Calculated properties

## TiHfS2Se2, free-standing 2D crystal, +0.8% uniaxial strain along the shortest lattice vector
PBEsol+SOC results
average DOS within approximately ±0.2 eV of the Fermi level: 0.099 states/eV per atom

## hexagonal close-packed Zn, P = 15 GPa
PBEsol results
average DOS within approximately ±0.2 eV of the Fermi level: 0.180 states/eV per atom
mean magnitude of the group velocity on the Fermi surface: 12.26 10⁵ m/s
Tm: 1150 K
experiment: Zn (hexagonal, P63/mmc) at ambient pressure: melting point 693 K

## ZrHfN2 (space group P-6m2, hexagonal), under biaxial strain of -2.4% in the (0001) plane
LDA+SOC results
average DOS within approximately ±0.2 eV of the Fermi level: 0.278 states/eV per atom

## ZrTi3Si4 (space group Pmm2)
LDA results
average DOS within approximately ±0.2 eV of the Fermi level: 0.495 states/eV per atom

## ReZnS4 (space group P2/m, monoclinic), P = 3 GPa
PBE results
average DOS within approximately ±0.2 eV of the Fermi level: 0.463 states/eV per atom

## CuTe, free-standing 2D crystal, under an in-plane biaxial strain of +1.5%
r2SCAN results
average DOS within approximately ±0.2 eV of the Fermi level: 0.325 states/eV per atom

## MoW (space group Cmmm, orthorhombic), using the NbMo cell parameters
PBEsol results
average DOS within approximately ±0.2 eV of the Fermi level: 0.559 states/eV per atom
mean magnitude of the group velocity on the Fermi surface: 7.198 10⁵ m/s

## fcc Ni, under biaxial strain of -0.75% in the (001) plane
r2SCAN results
average DOS within approximately ±0.2 eV of the Fermi level: 1.315 states/eV per atom
mean magnitude of the group velocity on the Fermi surface: 3.350 10⁵ m/s
near-EF spin polarization: -77.81 %
largest local magnetic moment (spin contribution): 0.736 μB
experiment: unstrained Ni (fcc, Fm-3m): ordered moment 0.6 μB (for Ni, 0 K, neutron diffraction)

## NbZrV2Si4 (space group Pmm2), at 8 GPa
WC results
average DOS within approximately ±0.2 eV of the Fermi level: 0.678 states/eV per atom

## InTi2C MAX phase, +1.5% biaxial strain in (11-20), no Poisson relaxation
PBEsol results
average DOS within approximately ±0.2 eV of the Fermi level: 0.314 states/eV per atom
E_strain: 6.516 meV atom⁻¹
average in-plane stress (σxx + σyy)/2 (tensile > 0): 4.743 GPa

## CuIr2 (space group I4/mmm, tetragonal)
r2SCAN+rVV10 results
average DOS within approximately ±0.2 eV of the Fermi level: 0.923 states/eV per atom
mean magnitude of the group velocity on the Fermi surface: 3.782 10⁵ m/s

## ZrGe (space group Fm-3m)
LDA results
average DOS within approximately ±0.2 eV of the Fermi level: 0.246 states/eV per atom
mean magnitude of the group velocity on the Fermi surface: 4.763 10⁵ m/s
G_VRH: 53.85 GPa
polycrystalline Young's modulus (Hill): 141.6 GPa
c11: 308.1 GPa
c12: 36.59 GPa

## S (space group C2/m), at 4.5 GPa
PBEsol results
remark: doubtful
average DOS within approximately ±0.2 eV of the Fermi level: 0.176 states/eV per atom
ΔH relative to P3221: 225.3 meV atom⁻¹

## Cr2TiS4 (space group C2/m)
PBEsol results
average DOS within approximately ±0.2 eV of the Fermi level: 0.517 states/eV per atom
near-EF spin polarization: 27.24 %
largest local magnetic moment (spin contribution): 2.410 μB

## Sn3Si (space group P3m1, trigonal)
LDA results
average DOS within approximately ±0.2 eV of the Fermi level: 0.106 states/eV per atom

## MgGeSi2P4 (space group I-4)
AM05 results
average DOS within approximately ±0.2 eV of the Fermi level: 0.204 states/eV per atom

## In2CaSi2 (space group P4mm, tetragonal), +1.5% uniaxial strain parallel to [001]
PBEsol results
remark: doubtful
average DOS within approximately ±0.2 eV of the Fermi level: 0.164 states/eV per atom

## CdCePd (space group P-62m)
PBEsol results
average DOS within approximately ±0.2 eV of the Fermi level: 2.686 states/eV per atom
near-EF spin polarization: 56.53 %
largest local magnetic moment (spin contribution): 0.495 μB

## Ni2NBr (space group P3m1, trigonal)
PBEsol results
average DOS within approximately ±0.2 eV of the Fermi level: 0.955 states/eV per atom

## CoPtB2 (space group P2_1/m, monoclinic)
PBEsol results
average DOS within approximately ±0.2 eV of the Fermi level: 0.505 states/eV per atom

## C15 Pt2Sr
PBE results
average DOS within approximately ±0.2 eV of the Fermi level: 0.675 states/eV per atom

## CrTaS4 (space group P-6m2), at 0.5 GPa
optB88-vdW results
average DOS within approximately ±0.2 eV of the Fermi level: 0.446 states/eV per atom

## Ni3CoSi4 (space group R3, rhombohedral), applied [0001]–[11-20] shear of +2.25%
PBE results
average DOS within approximately ±0.2 eV of the Fermi level: 0.307 states/eV per atom
E_strain: 1.399 meV atom⁻¹
τ_shear: 1.686 GPa

## AlPtW6 (space group Pm-3, cubic)
PBE results
average DOS within approximately ±0.2 eV of the Fermi level: 0.420 states/eV per atom